DFT results

In₂Al₁₀P₄Bi₃As₅ (No. 1) by MACE-MPA-0 (machine-learned potential) → E_f -0.29 eV atom⁻¹
Sc₃RhAl₃Sn₂ (No. 189) by r2SCAN+D3(BJ)+SOC → E_f -0.79 eV atom⁻¹
Cd3Zn2SeTe4 (Imm2) by WC (remark: doubtful: it includes the strain energy of another functional's geometry) → E_f -0.34 eV atom⁻¹
Pb₃CdSeTe₃ (No. 8) by HSE06 hybrid DFT → E_f -0.48 eV atom⁻¹
Hf₃RhPd₂Al₃ (No. 189) by r2SCAN+D3(BJ)-ATM → E_f -0.80 eV atom⁻¹
Ru₂Ni₃Si₅ (No. 65) by DFT (PBEsol) → E_f -0.49 eV atom⁻¹
Ta₂VN₃ (No. 155) by HSE06 hybrid DFT → E_f -1.29 eV atom⁻¹
ordered Zr₂.₅Ti₁.₅PdAu (No. 44) by PET-OMat-S (machine-learned potential) → E_f -0.41 eV atom⁻¹
YBiSe (No. 129) by r2SCAN meta-GGA → E_f -1.40 eV atom⁻¹
Sr₂MnRh₄Sb₃ (No. 115) by HSE06 hybrid DFT (remark: not the ground state) → E_f -0.83 eV atom⁻¹
Cu4Al (I4/m) by HSE06 hybrid DFT (remark: doubtful: it includes the strain energy of another functional's geometry) → E_f -0.15 eV atom⁻¹
FrAsH (No. 12) by r2SCAN meta-GGA → E_f -0.37 eV atom⁻¹
Ca₄SO₃Cl₄ (No. 5) by rev-vdW-DF2 → E_f -2.30 eV atom⁻¹
MgCdZnSe₃ (No. 186) by DFT-LDA (remark: doubtful: it includes the strain energy of another functional's geometry) → E_f -0.77 eV atom⁻¹
MgIrP (No. 14) by DFT (PBEsol) → E_f -0.64 eV atom⁻¹
ordered Mg₀.₂₅Cd₀.₂₅Hg₀.₅Te (No. 160) by HSE06 hybrid DFT → E_f -0.55 eV atom⁻¹
antiperovskite Ca₃SnO by PBEsol+D3(BJ) (remark: doubtful: it includes the strain energy of another functional's geometry) → E_f -1.79 eV atom⁻¹
MoAl₄ (No. 87) by HSE06 hybrid DFT (remark: doubtful: it includes the strain energy of another functional's geometry) → E_f -0.25 eV atom⁻¹
RbHI₂ (No. 140) by DFT (PBEsol) → E_f -0.95 eV atom⁻¹
BaSrTe2 (R3m) by DFT-LDA (remark: doubtful: it includes the strain energy of another functional's geometry) → E_f -1.71 eV atom⁻¹
GeP (R3m) by rVV10 → E_f -0.01 eV atom⁻¹; vs lab value: GeP (C2/m): formation enthalpy -21 kJ/mol (298.15 K)
WRh₃Al₂ (No. 123) by DFT (PBEsol) → E_f -0.76 eV atom⁻¹
ordered HfSn₀.₅Ge₀.₅O₄ (No. 119) by DFT (PBEsol) → E_f -2.56 eV atom⁻¹
TlCdAsBr₆ (No. 149) by HSE06 hybrid DFT → E_f -0.78 eV atom⁻¹
YLu₃S₄Te₂ (No. 5) by PET-OMat-S (machine-learned potential) → E_f -1.85 eV atom⁻¹
MgLiCuSiSTe₃ (No. 1) by PET-OMAD-S+D3(BJ) (machine-learned potential) → E_f -0.50 eV atom⁻¹
TaIr₄Al₅ (No. 123) by SCAN+rVV10 (remark: doubtful: it includes the strain energy of another functional's geometry) → E_f -1.01 eV atom⁻¹
ScTaC₂ (No. 59) by r2SCAN meta-GGA → E_f -0.86 eV atom⁻¹
Ge₃C₅ (No. 8) by r2SCAN meta-GGA → E_f 0.69 eV atom⁻¹
orthorhombic Cu₃Ge by DFT (PBEsol) → E_f -0.04 eV atom⁻¹
Ba₈CaSe₃Te₆ (No. 157) by r2SCAN meta-GGA → E_f -2.16 eV atom⁻¹
LaYRhCu (F-43m) by HSE06 hybrid DFT (remark: doubtful: it includes the strain energy of another functional's geometry) → E_f -0.54 eV atom⁻¹